C14 TaCo2 in P63/mmc
functional: AM05
average DOS within approximately ±0.4 eV of the Fermi level: 1.418 states/eV per atom

Na3CrO4 in No. 121
functional: PBEsol
average DOS within approximately ±0.2 eV of the Fermi level: 0.581 states/eV per atom
near-EF spin polarization: 100 %
largest atomic spin magnetic moment: 0.890 Bohr magnetons

CuGeSiP3 in Cm
functional: PBEsol
computed VBM–CBM gap: 0.00 eV

ZrTiMn2Cu8Ga4 in No. 139
functional: r²SCAN
formation energy: -0.21 eV atom⁻¹

RuAg2Cu3 in No. 156, +2.4% biaxial (0001) strain at constant perpendicular cell length
functional: r²SCAN-L
remark: doubtful
net spin moment: 0.17 Bohr magnetons per atom

Ca2CeAgS4 in P2/m
functional: HSE06
largest atomic spin magnetic moment: 0.974 Bohr magnetons

Mg2N in R-3m
functional: rVV10
remark: without LO-TO splitting
highest phonon wavenumber at q = 0 (without LO–TO splitting): 470 cm-1

Hf2InC MAX phase in P63/mmc
functional: OFR2
formation energy: -0.84 eV atom⁻¹